First-principles data

| Crystal | System | Theory | Remark | Result |
|---|---|---|---|---|
| low-density amorphous structure of InGaZnO4 at 5.24 grams per cubic centimetre | O atom (bonded to 3 In; 3.32 Å from the defect) at an O vacancy (charge 0; the missing O was bonded to 1 In and 2 Zn; nearest metals Zn at 1.6 Å, In at 1.8 Å, Zn at 2.1 Å, Zn at 3.8 Å and In at 4.0 Å) | HSE06 on r²SCAN geometries | such values missed their lab check; a learned potential made the glass | C_Q (e²qQ/h) of ¹⁷O 4.71 MHz |
| amorphous In-Ga-Zn oxide (In:Ga:Zn = 1:2:1) | O atom (neighbours Ga at 1.96 Å (which has 5 O), In at 2.07 Å (5 O), In at 2.12 Å (6 O); 3.97 Å from the defect) at an O vacancy (charge 0; the missing O was bonded to 2 Ga and 1 Zn; nearest metals Zn at 1.6 Å, Ga at 1.6 Å, Ga at 1.6 Å, Ga at 3.1 Å and Ga at 3.3 Å), 1 eV broadening, energy scale calibrated to ZnO's measured peak | LAK with a full core hole on r²SCAN geometries | not checked against measurements; a learned potential made the glass | O K-edge σ_abs at peak 1 of 4 0.93 Mb; σ_peak (O K-edge, 2nd of 4 peaks) 0.69 Mb; oxygen K-edge X-ray absorption cross section at peak 3 of 4 0.68 Mb; oxygen K-edge X-ray absorption cross section at peak 4 of 4 0.36 Mb |